InCu$_{2}$Sb(11$\bar{2}$0) slab (space group #187), film 10.5 angstroms in thickness
functional: AM05
surface formation energy: 1.01 J/m²

LaSi$_{2}$TaO$_{8}$(1 0 0) slab (space group #119), film 3.4 angstroms in thickness
functional: DFT-PBE
remark: doubtful: it includes the strain energy of another functional's geometry
surface formation energy: 0.77 J/m²

CdAs(0 1 0) slab (space group #61), film 11.7 angstroms in thickness
functional: PW91
E$_{vac}$ − E$_{VBM}$: 4.66 eV

HgZnS$_{2}$(11$\bar{2}$0) slab (space group #156), film 5.9 angstroms in thickness
functional: HSE06@PBE
electron affinity (EA): 3.85 eV

MgAl2S2Se2 (space group I41md), neutral Al vacancy, 28-atom cell, from the pure elements
functional: revPBE
remark: doubtful: it includes the strain energy of another functional's geometry
formation energy: 5.03 eV

SiGe(10$\bar{1}$0) slab (space group #186), slab thickness 6.8 Å, H-passivated
functional: DFT-PBEsol
electron affinity (EA): 3.63 eV

CuInF$_{4}$(1 0 0) slab (space group #12), film 3.4 angstroms in thickness
functional: DFT-PBEsol
mean nearest-neighbor separation: 2.011 Å
film thickness measured between the outermost atomic centers: 2.332 Å
minimum atomic pair distance r$_{min}$: 1.863 Å

Mo$_{3}$B$_{2}$ (space group #127)
functional: DFT (r2SCAN)
unit cell dimension a: 6.009 Å
cell length c: 3.147 Å
measured: a = 6, c = 3.15 Å (U3Si2 type)

BaMoS$_{4}$(0 0 1) slab (space group #88), film 12.2 angstroms in thickness
functional: DFT-PBEsol
E$_{vac}$ − E$_{VBM}$: 5.73 eV

In$_{3}$GaTe$_{2}$Se$_{2}$ (space group #156)
functional: hybrid DFT (HSE06)
theoretical width of the largest electronic gap close to E$_{F}$: 0.682 eV
theoretical ε(lowest unoccupied) − ε(highest occupied): 0.682 eV

CaZn2As2 (space group P-3m1), Al substituting for Zn, 1 in 12
functional: DFT (r2SCAN)
unit cell dimension a: 4.186 Å
cell length c: 6.925 Å
average distance from the dopant site to its 4 nearest neighbors: 2.489 Å
volumetric strain based on volume per atom: 0.807 %

BaBiO$_{2}$Br(1 0 0) slab (space group #107), film 6.1 angstroms in thickness
functional: DFT-PBE
electron affinity (EA): 3.09 eV

VS$_{2}$ (space group #164), 2D form, 3-layer
functional: DFT (r2SCAN)
work function φ: 5.61 eV

La3YO6 (space group P3m1), F substituting for O (site 2 of 6), 5.56% F
functional: DFT-PBE
unit cell dimension a: 3.881 Å
average distance from the dopant site to its 4 nearest neighbors: 2.494 Å
volumetric strain based on volume per atom: 0.272 %

Sn$_{3}$GeO$_{8}$ (space group #3)
functional: rev-vdW-DF2
mean atomic volume: 11.7 A^3/atom

PtNi$_{5}$(1 1 0) slab (space group #47), film 8.4 angstroms in thickness
functional: PET-OMat-S (machine-learned potential)
surface formation energy: 1.84 J/m²

CoPtGeSi(1 0 0) slab (space group #4), film 4.8 angstroms in thickness
functional: DFT (LDA)
remark: doubtful: it includes the strain energy of another functional's geometry
surface formation energy: 1.19 J/m²

Cu3Au-type VPt$_{3}$(1 1 1) slab, film 8.9 angstroms in thickness
functional: DFT-PBE
density of electronic states g(E) within roughly 0.2 eV on either side of the Fermi level: 1.152 states/eV per atom
spin polarization near E$_{F}$: 59.20 %
largest on-site spin moment: 1.115 μ_B

MnP-type PdGe(0 0 1) slab (space group #62), film 12.7 angstroms in thickness
functional: PET-OMAD-S (machine-learned potential)
surface formation energy: 1.31 J/m²

HfZrC$_{2}$ (space group #166)
functional: DFT-PBEsol
formation energy from the elements: -0.98 eV/atom

Sn$_{2}$SSe$_{3}$ (space group #6), 2D form, 1-layer-thick film
functional: rev-vdW-DF2
formation energy from the elements: -0.23 eV/atom

WMoO$_{4}$ (space group #8)
functional: PBE+D3(BJ)
unit cell dimension a: 10.12 Å
lattice parameter b: 2.819 Å
cell length c: 4.883 Å
D$_{calc}$: 8.304 g/cc
mean nearest-neighbor separation: 2.029 Å
lattice parameter β (conventional cell): 99.26 deg

TiSnS$_{4}$ (space group #74)
functional: DFT (r2SCAN)
remark: doubtful: it includes the strain energy of another functional's geometry
formation energy from the elements: -0.95 eV/atom

SiC$_{3}$ (space group #9)
functional: DFT-PBE
mean atomic volume: 7.5 A^3/atom